Computed values

Cu (111), bare, reaction Ru(tmm)(CO)3 → Ru(tmm)(CO)2* + CO* (Ru(tmm)(CO)3 = tricarbonyl(trimethylenemethane)ruthenium) at a full inhibitor layer of pyridine (bound by pyridine → C5H4N* + ½ H2; 4.7 per nm²), less one molecule per cell,, 1.48 nm² cell, gas at 10 Pa by transition-state theory on optB88-vdW//r²SCAN+rVV10 (remark: not checked against measurements; an unconfirmed saddle; the inhibitors move aside, over an unknown barrier; with estimated vibrations) => log10 of the rate constant from the adsorbed state in s⁻¹ at 250 °C -7.8, lg(k$_{rev}$/s⁻¹), T = 250 °C 9.5, log10 of the forward rate per site in s⁻¹ at 250 °C, ignoring the reverse reaction -15.1
W (110), bare, reaction [C4H11O3P]* + Mo(cht)(CO)3 → [C4H11O3P]Mo(cht)(CO)2* + CO (Mo(cht)(CO)3 = tricarbonyl(cycloheptatriene)molybdenum) at a full inhibitor layer of butylphosphonic acid (bound by BuPO3H2 → PC4H10O3* + ½ H2; 5.4 per nm²), 1.48 nm² cell, gas at 10 Pa by transition-state theory on r²SCAN+rVV10 (remark: not checked against measurements; from a constrained structure, not a true saddle; with estimated vibrations) => Arrhenius activation energy of the surface reaction starting from the adsorbed state at 250 °C 5.99 eV, log10 of the rate constant from the adsorbed state in s⁻¹ at 250 °C -48.3, log10 of the reactive sticking coefficient at 250 °C -60.9
a-HfO$_2$ slab with 6.7 surface OH per nm², reaction C8H11O3Si* + H* → C8H12O3Si at a full inhibitor layer of trimethoxy(phenyl)silane (bound by SiPh(OMe)3 + H* → SiC8H11O2* + CH4O; 2.5 per nm²), 1.19 nm² cell by ωB97M-V//r²SCAN+rVV10 (remark: r2SCAN+rVV10 missed its lab check on layers' densities and losses; one patch of a glass that a learned potential made) => reaction energy ΔE, products in the adsorbed state 0.86 eV, reaction energy including product desorption 2.38 eV, byproduct desorption energy, E$_{des}$ 1.52 eV
a-Al$_2$O$_3$ (7.2 OH/nm²) bearing O-MoO$_2$Br* from O-H* + MoO$_2$Br$_2$ → O-MoO$_2$Br* + HBr, H2 adsorbed, 1.11 nm² cell, gas at 10 Pa by transition-state theory on HSE06-D3(BJ)//r²SCAN+rVV10 (remark: not checked against measurements; one patch of a glass that a learned potential made; the slab has a lower form) => log₁₀ of the equilibrium fractional surface coverage of the undissociated molecule at 250 °C, reactions excluded -7.6
a-SiO$_2$ slab with 4.1 surface OH per nm², reaction O-[C3H9Si]* + TiI4 → O-TiI3* + [C3H9Si]I at a full inhibitor layer of (dimethylamino)trimethylsilane (bound by SiMe3(NMe2) + H* → SiC3H9* + C2H7N; 2.8 per nm²), less one molecule per cell,, 1.45 nm² cell by r²SCAN+rVV10 (remark: one patch of a glass that a learned potential made; the slab has a lower form) => Bader charge on the reacting O atom in the transition state -1.49 e, Bader charge on the reacting Si atom in the transition state 2.83 e, Bader charge on the reacting Ti atom in the transition state 1.84 e, Bader charge on the reacting I atom in the transition state -0.50 e
clean TiN(100) surface, reaction MoCl5 → MoCl4* + Cl* at a full inhibitor layer of diethyl disulfide (bound by Et2S2 → 2 C2H5S*; 2.8 per nm²), 1.78 nm² cell, gas at 10 Pa by transition-state theory on rev-vdW-DF2//r²SCAN+rVV10 (remark: not checked against measurements; from a constrained structure, not a true saddle; its electronic state is in doubt; the adsorbed precursor is ionized, so this holds only at about one per cell; the top may be a constrained point on the way into the layer; with estimated vibrations) => Arrhenius activation energy of the surface reaction starting from the adsorbed state at 400 °C 0.69 eV, log10 of the rate constant from the adsorbed state in s⁻¹ at 400 °C 7.0, log10 of the forward rate per site in s⁻¹ at 400 °C, ignoring the reverse reaction 1.9
Ru (0001), bare, bis(acetylacetonato)dicarbonylruthenium adsorbed on a full inhibitor layer of acetic acid (bound by AcOH → C2H3O2* + ½ H2; 7.6 per nm²), 1.57 nm² cell, gas at 10 Pa by transition-state theory on r²SCAN+rVV10 (remark: not checked against measurements; with estimated vibrations) => log₁₀ of the equilibrium fractional surface coverage of the undissociated molecule at 250 °C, reactions excluded -10.5